1. NiPdZn₁₀ [Imm2, No. 44]: hybrid DFT (HSE06) theoretical bandgap energy 0.00 eV
2. YCd₂Al₂ [I4/mmm, No. 139]: DFT (r2SCAN) theoretical bandgap energy 0.00 eV
3. TaCu6Al5 [Cmmm], +1.6% biaxial strain in the (001) plane: DFT (r2SCAN) theoretical bandgap energy 0.00 eV
4. ErSeI [Pmmn, No. 59], +1% (001) biaxial strain, out-of-plane dimension fixed: rVV10 (remark: not the ground state) theoretical bandgap energy 0.00 eV